We ran r²SCAN+rVV10 on an isolated W adatom on Mo(110) under 1.5% biaxial compressive strain and found that its adatom–Mo bond length (shortest) at the most stable site is 2.41 Å, its had at the global-minimum site (zero at the clean surface's outermost atom) is 1.83 Å, its atoms-in-molecules (AIM) charge at the lowest-energy site is -0.19 e and its abs(μ_spin) on the adatom (Hirshfeld, lowest site) is 0.00 μB.